First-principles data

C10H12Co2N2O10(010) slab (P21/c, monoclinic), terminated by half a plane of H over half a plane of CN, half a plane of CH, half a plane of CH, H, half a plane of CN, H, C, O, O, half a plane of H and C, from the bulk band edges; r²SCAN+rVV10; electron affinity 3.48 eV